{"formula": "Ca2Ir3PdGe4", "sg": "P-4m2", "case": "neutral Pd on the Ca site, simulation box of 30 atoms", "xc": "optPBE-vdW", "DOS near EF (about ±0.4 eV) [states/eV per atom]": 0.455}
{"formula": "Ta7VCr2Rh2", "sg": "Cm", "xc": "r2SCAN", "DOS near EF (about ±0.4 eV) [states/eV per atom]": 0.643, "E_mix (ref. V4CrRh and Ta4CrRh, both Cmmm) [meV per atom]": 24.29}